Simulation summary

Calculations on a film, in (10-10) orientation, of Ti4Ir3 (≈13 Å thick, Ti → Hf substitution at the outermost Ti sites) with GGA-PBEsol yield a mean distance to the nearest neighbour of 2.536 Å, a height between the outermost atoms of 12.69 Å and a distance from a replaced site to the nearest atom of the rest of the film of 2.604 Å. With r²SCAN, we obtain for a (0 1 0) slab of NbCoAl [Pnma, #62] (7.7 Å thin film) a mean distance to the nearest neighbour of 2.404 Å, a distance between the film's outermost nuclei of 6.014 Å and a shortest distance between two atoms of 2.368 Å. With GGA-PBEsol, we obtain for a (10-10) slab of ScMoO2 [R-3m, #166] (3.5 Å thin film) a mean distance to the nearest neighbour of 1.926 Å, a distance between the film's outermost nuclei of 2.933 Å and a shortest distance between two atoms of 1.822 Å. Calculations on a (0 1 0) slab of YAlN2 [Pna21, #33] (10.5 Å thin film) with HSE yield a mean distance to the nearest neighbour of 1.940 Å, a distance between the film's outermost nuclei of 8.985 Å and a shortest distance between two atoms of 1.799 Å. With r²SCAN, we obtain for the (101) surface of Fe5Ir [P4/mmm] (10.7 Å film) a mean distance to the nearest neighbour of 2.478 Å, a distance between the film's outermost nuclei of 9.943 Å and a shortest distance between two atoms of 2.391 Å. With r²SCAN, we obtain for a (1 0 0) slab of Au2Zn3 [Fdd2, #43] (4.6 Å thin film) a mean distance to the nearest neighbour of 2.610 Å, a distance between the film's outermost nuclei of 2.508 Å and a shortest distance between two atoms of 2.562 Å. Calculations on the (100) surface of Nb5W4 [I4/mmm] (9.7 Å film) with r²SCAN yield a mean distance to the nearest neighbour of 2.694 Å, a distance between the film's outermost nuclei of 8.340 Å and a shortest distance between two atoms of 2.562 Å. Calculations on the (100) surface of PtGeS [Pca21] (5.9 Å film) with GGA-PBEsol yield a mean distance to the nearest neighbour of 2.295 Å, a distance between the film's outermost nuclei of 4.180 Å and a shortest distance between two atoms of 2.266 Å. With HSE, we obtain for a (11-20) slab of CsLaTe2 [R-3m, #166] (4.7 Å thin film) a mean distance to the nearest neighbour of 3.276 Å, a distance between the film's outermost nuclei of 2.883 Å and a shortest distance between two atoms of 3.074 Å. With GGA-PBEsol, we obtain for a (0 0 1) slab of C54 titanium digermanide [Fddd, #70] (6.5 Å thin film) a mean distance to the nearest neighbour of 2.639 Å, a distance between the film's outermost nuclei of 4.580 Å and a shortest distance between two atoms of 2.577 Å. With GGA-PBEsol, we obtain for a (11-20) slab of Rh3Co4 [R3m, #160] (6.5 Å thin film) a mean distance to the nearest neighbour of 2.413 Å, a distance between the film's outermost nuclei of 5.144 Å and a shortest distance between two atoms of 2.301 Å. Calculations on a (1 1 0) slab of Zr4AuIn3 [P4/mmm, #123] (11.0 Å thin film) with r²SCAN yield a mean distance to the nearest neighbour of 3.032 Å, a distance between the film's outermost nuclei of 9.096 Å and a shortest distance between two atoms of 2.874 Å.